LuFe2 (P63/mmc) by r2SCAN meta-GGA → cell volume per atom 16 Å^3/atom
Mo2TcSe3I (No. 2) by G0W0@r²SCAN (with r²SCAN's spin-orbit coupling added) → calculated minimum direct band gap (G0W0+SOC) 1.47 eV, calculated G0W0+SOC direct–fundamental gap difference 0.16 eV
Bi3ScS6 (No. 148) by r²SCAN+rVV10 → K0 56 GPa
Ta2Re (No. 139) by the bands' velocities (r²SCAN, with PBEsol's spin-orbit correction) → r²SCAN intraband plasma frequency with spin-orbit coupling correction, if any 5.51 eV